Simulation summary

Formula & Symmetry & System & Theory & Remark & Result & measured \\
\hline
In₃AuCa & I4mm & - & r²SCAN & - & quadrupole coupling size (Au) 204 MHz; highest NQR line (Au) 102 MHz & - \\
RhFeGe & P4/nmm & - & r2SCAN with spin–orbit coupling & - & magnetic anisotropy constant -0.20 MJ/m³; magnetic anisotropy energy -0.052 meV per magnetic atom & - \\
Cu₂CaS₂ & P3̄m1 & - & GW (G0W0 from r2SCAN) & - & calculated band gap 2.5 eV & - \\
IrMnCaSi₂ & I4̄m2 & - & r²SCAN & - & field gradient Vzz (Mn) 0.57 ×10²¹ V/m² & - \\
Ir₂Ca₂Ge₂C & C2/m & - & r²SCAN & - & quadrupole coupling size (Ir) 131 MHz; highest NQR line (Ir) 72.2 MHz & - \\
Ga₂IrRh₄Cr & P4/mmm & - & r²SCAN & - & field gradient Vzz (Ir) -11.0 ×10²¹ V/m²; field gradient's asymmetry (Ir) 0.00; quadrupole coupling size (Ir) 217 MHz; highest NQR line (Ir) 109 MHz & - \\
BaZrO3 & R-3c & Nb on Zr's site & r2SCAN with HSE06 band edges & further charges may be stable & transition level above valence band (+1/0) 3.85 eV; transition level below conduction band (+1/0) 0.86 eV & - \\
amorphous Nb₀.₆Al₀.₄O₂.₁/GaN heterojunction & - & - & r²SCAN & a learned potential made the glass & insulator density 3.451 g/cm³; insulator's optical permittivity 3.297 & - \\
LuN & Fm3̄m & with r2SCAN cell and atomic positions & G0W0 from r2SCAN, plus r2SCAN's shift by spin-orbit coupling & - & calculated band gap 0.9 eV & band gap = 1.6 eV (rock-salt) \\
Li₂GeO₃ & Cmc2₁ & Li antisite on the Ge site & r2SCAN with HSE06 band edges & - & unpaired electrons (charge 0) 1; unpaired electrons (charge -1) 0.00; unpaired electrons (charge -2) 1; unpaired electrons (charge -3) 0.00 & - \\
Sr₂BN₂F & Pnma & electrons & HSE06 with spin–orbit coupling & - & highest power factor over relaxation time (900 K) 26 ×10¹⁰ W/(m K² s) & - \\
AuPtY₂ & P2₁/m & - & r²SCAN & - & field gradient Vzz (Pt) -13.5 ×10²¹ V/m²; field gradient's asymmetry (Pt) 0.96; field gradient Vzz (Au) 16.3 ×10²¹ V/m²; field gradient's asymmetry (Au) 0.82; quadrupole coupling size (Au) 215 MHz; highest NQR line (Au) 119 MHz & - \\
Mn₂SrO₆ & P3̄1m & - & HSE06 & - & sizes of the largest moments within atomic spheres (Mn) 2.54 μB; sizes of the largest moments within atomic spheres (O) 0.60 μB & - \\
AgHg2Br6 & C2/c & - & r2SCAN+rVV10 & - & field gradient Vzz (Ag) 2.32 ×10²¹ V/m²; field gradient's asymmetry (Ag) 0.30; field gradient Vzz (Hg) -42.6 ×10²¹ V/m²; field gradient's asymmetry (Hg) 0.23; quadrupole coupling size (Hg) 398 MHz; highest NQR line (Hg) 201 MHz & - \\
Pd₆FeV & P4/mmm & - & r2SCAN with spin–orbit coupling & - & orbital moments (spins along c, V) 0.018 μB; orbital moments (spins along c, Fe) 0.060 μB; orbital moments (spins along a, V) 0.016 μB; orbital moments (spins along a, Fe) 0.057 μB & - \\
melt-quenched amorphous Hf₁₆.₆₇Si₁₆.₆₇O₆₆.₆₇ & - & Ni dopant on a Si site, ⟨…⟩ over sites & HSE06 & this method failed its lab check; a learned potential made the glass; only 1 of 6 sites gave a value & effective correlation energy U (charge -1) 1.44 eV & - \\
Ba2InO3F & P4/nmm & Cl on O's site, site 2c at 0.25 0.25 0.92, in the growth that favours it most & r2SCAN with HSE06 band edges & - & formation energy with Fermi level at valence band top (charge +1) -0.91 eV & - \\
Al₈ThEu₃ & R3m & - & r2SCAN+U & - & Curie Weiss temperature 40 K & - \\
epsilon-InSe & - & electrons & HSE06 with spin–orbit coupling & - & highest power factor over relaxation time (900 K) 12 ×10¹⁰ W/(m K² s) & - \\
Hg₂NaRb₃H₈ & P3̄m1 & - & r²SCAN & - & field gradient Vzz (Hg) -21.7 ×10²¹ V/m²; field gradient's asymmetry (Hg) 0.00 & - \\
SnBaAs₂ & I4/mcm & - & r2SCAN+rVV10 & - & field gradient Vzz (Sn) -1.56 ×10²¹ V/m²; field gradient's asymmetry (Sn) 0.00 & - \\
IrRh₉Co₂ & P4/mmm & - & r2SCAN with spin–orbit coupling & - & magnetic anisotropy constant -0.17 MJ/m³; magnetic anisotropy energy -0.084 meV per magnetic atom & - \\
Al₅Ir₆Mn & Cmmm & - & r2SCAN with spin–orbit coupling & - & magnetic anisotropy energy 0.36 meV per magnetic atom; magnetic anisotropy field 2.7 T & - \\
Li2BaIrCl8 & P-1 & - & r2SCAN+rVV10 & - & sizes of spin moments (with spin-orbit coupling, Ir) 0.21 μB & - \\